Q: What does r2SCAN meta-GGA give for Ag$_2$Se (Cmcm) (non-spin-polarized)?
A: The density is 7.12 g/cm³ and the cohesive energy is 2.87 eV/atom.
When Ag2Se (P212121) is measured, the density is 8.187 g/cm³ and the cohesive energy is 2.91 eV per atom (heats of formation).

Task: estimate the r2SCAN+rVV10 result for TlY$_5$Se$_8$ (I-4).
Answer: density 6.27 g/cm³ and cohesive energy 5.22 eV/atom

Task: estimate the r2SCAN meta-GGA result for La3Ni4P4O2 (I4/mmm).
Answer: density 6.31 g/cm³, energy above competing phases 11 meV/atom, cohesive energy 5.53 eV/atom and states at Fermi level 0.40 per eV per atom

Q: What does r2SCAN meta-GGA give for Be4BN (I41/amd)?
A: The density is 2.36 g/cm³ and the cohesive energy is 4.70 eV/atom.

Q: What does r2SCAN meta-GGA give for LuCu$_2$Al (R-3m)?
A: The density is 8.63 g/cm³, the energy above competing phases is 40 meV/atom, the cohesive energy is 4.31 eV/atom and the states at Fermi level is 0.41 per eV per atom.

Q: What does r2SCAN+rVV10 give for PCl$_9$ (C2)?
A: The density is 1.92 g/cm³, the energy above competing phases is 18 meV/atom and the cohesive energy is 2.10 eV/atom.

Q: What does r2SCAN+U give for NiPoF$_6$ (I4/m)?
A: The density is 4.74 g/cm³.

Q: What does GGA-PBE give for LiZrIrSn (F-43m)?
A: The density is 9.94 g/cm³, the energy above competing phases is -113 meV/atom and the cohesive energy is 5.34 eV/atom.

Task: estimate the r2SCAN+rVV10 result for Hg$_3$Mn$_2$Se$_3$ (P-3m1).
Answer: density 8.44 g/cm³, cohesive energy 2.62 eV/atom and states at Fermi level 0.30 per eV per atom

Q: What does r2SCAN meta-GGA give for Sr$_2$CoO$_3$F (C222$_1$)?
A: The density is 5.20 g/cm³, the energy above competing phases is 19 meV/atom and the cohesive energy is 5.22 eV/atom.

Task: estimate the GGA-PBE result for Sc3Ir9B4 (R-3m).
Answer: density 14.05 g/cm³, energy above competing phases 102 meV/atom, cohesive energy 6.99 eV/atom and states at Fermi level 0.41 per eV per atom

Q: What does r2SCAN meta-GGA give for MnCrIr$_2$O$_5$F$_3$ (Pmn2$_1$)?
A: The density is 7.83 g/cm³, the energy above competing phases is 39 meV/atom, the cohesive energy is 5.00 eV/atom and the states at Fermi level is 0.20 per eV per atom.

Task: estimate the GGA-PBE result for ScPt$_2$In (Fm-3m).
Answer: density 12.71 g/cm³, cohesive energy 5.28 eV/atom and states at Fermi level 0.47 per eV per atom

Task: estimate the r2SCAN meta-GGA result for Mn$_3$Pt (P6$_3$/mmc).
Answer: density 10.27 g/cm³, cohesive energy 4.30 eV/atom and states at Fermi level 0.48 per eV per atom

Task: estimate the r2SCAN+U+rVV10 result for TiBrCl$_2$ (Cmcm).
Answer: density 3.16 g/cm³ and energy above competing phases 29 meV/atom

Q: What does GGA-PBE give for ZrNi$_2$ZnSb$_2$ (P-4m2)?
A: The density is 7.64 g/cm³, the energy above competing phases is -2 meV/atom, the cohesive energy is 4.17 eV/atom and the states at Fermi level is 0.13 per eV per atom.

Task: estimate the r2SCAN meta-GGA result for NaCdOF (P4/mmm).
Answer: density 5.58 g/cm³, energy above competing phases 17 meV/atom and cohesive energy 3.55 eV/atom

Q: What does r2SCAN+rVV10 give for Cs$_3$Sr$_2$CaBi$_3$ (Pmmn)?
A: The density is 4.81 g/cm³, the energy above competing phases is 5 meV/atom and the cohesive energy is 2.70 eV/atom.

Q: What does r2SCAN meta-GGA give for La$_2$IrAu (Pbcm)?
A: The density is 10.62 g/cm³, the cohesive energy is 5.49 eV/atom and the states at Fermi level is 0.68 per eV per atom.

Q: What does r2SCAN+D3 give for C$_2$HN$_3$Cl$_4$ (P1)?
A: The density is 1.77 g/cm³.

Task: estimate the r2SCAN+rVV10 result for Cs2CuO3 (Cmcm).
Answer: density 4.85 g/cm³, energy above competing phases 204 meV/atom and cohesive energy 3.36 eV/atom

Q: What does r2SCAN+rVV10 give for LiOH·2H$_2$O (Cm)?
A: The density is 1.55 g/cm³, the energy above competing phases is 43 meV/atom and the cohesive energy is 3.67 eV/atom.

Q: What does r2SCAN meta-GGA give for K2SiP2 (Ibam)?
A: The density is 2.06 g/cm³ and the cohesive energy is 3.24 eV/atom.

Task: estimate the r2SCAN+rVV10 result for Cs2TlBiSb2 (Cm).
Answer: density 6.35 g/cm³, energy above competing phases -4 meV/atom and cohesive energy 2.44 eV/atom